Calculated properties

## Hf(CpH) adsorbed on Hf/N-terminated HfN(100)
rev-vdW-DF2 results
remark: some starts fell apart, so it may be short-lived
shortest bond from adsorbate Hf to surface N: 2.16 Å
shortest bond from adsorbate Hf to surface Hf: 3.04 Å
shortest bond from adsorbate C to surface Hf: 2.53 Å
longest Hf-C bond length within the adsorbate: 2.67 Å
longest C-C bond length within the adsorbate: 1.55 Å